[HSE06@PBE] (110) cubic Ba2MgSO6 surface (Fm-3m, cubic), 11.0 Å thick layer: valence band maximum below the vacuum level = 6.22 eV
[DFT (LDA)] (100) monoclinic InPS2Se2 surface (C2, monoclinic), 5.9 Å thick layer: valence band maximum below the vacuum level = 5.57 eV
[DFT-PBEsol] (110) cubic MoCoSi surface (F-43m, cubic), 7.8 Å thick layer: valence band maximum below the vacuum level = 4.86 eV
[r2SCAN+rVV10] (11-20) 2H-BaNiO3 surface, 8.4 Å thick layer: valence band maximum below the vacuum level = 5.22 eV
[DFT-r2SCAN] SrO, thin film exposing the (10-11) face, ca. 15 Å thick, outermost oxygen exchanged for selenium: valence band maximum below the vacuum level = 6.49 eV
[DFT-HSE06] (110) anatase TiO2 surface, 6.7 Å thick layer: valence band maximum below the vacuum level = 7.51 eV; vs experiment: TiO2 (anatase, I41/amd): ionisation energy = 7.3 eV (valence band maximum relative to vacuum)
[TASK] (001) monoclinic BaScTe3 surface (C2/m, monoclinic), 8.1 Å thick layer: valence band maximum below the vacuum level = 4.72 eV
[HSE06@PBE] (100) tetragonal YOCl surface, 9.7 Å thick layer: valence band maximum below the vacuum level = 7.06 eV
[MS0] LiAlP2S6, 2D form: valence band maximum below the vacuum level = 6.86 eV
[DFT-r2SCAN] (110) tetragonal SnPtO4 surface (I41md, tetragonal), 6.9 Å thick layer: valence band maximum below the vacuum level = 6.91 eV
[HISS] (11-20) trigonal RaGaAs surface (P3m1, trigonal), 6.5 Å thick layer: valence band maximum below the vacuum level = 3.10 eV
[r2SCAN+D3(BJ)] Pt2S3Se, neutral S-on-Se antisite in a sheet, 36-atom cell (remark: doubtful): valence band maximum below the vacuum level = 6.39 eV
[TASK] Ca2HgBr6 (C2/m), sheet, 3 layers: valence band maximum below the vacuum level = 7.65 eV
[SG4] (001) orthorhombic Rb2CdO2 surface (Pbcn, orthorhombic), 6.3 Å thick layer: valence band maximum below the vacuum level = 2.01 eV
[DFT-PBEsol] (100) orthorhombic Bi3SbS6 surface (Cmc21, orthorhombic), 10.9 Å thick layer (remark: doubtful: the cells may differ in a second way, such as a distortion that only some of them made, so their differences needn't come from the stated change): valence band maximum below the vacuum level = 5.17 eV
[DFT (LDA)] TiSn4S5Se5, 2D form (remark: doubtful): valence band maximum below the vacuum level = 6.12 eV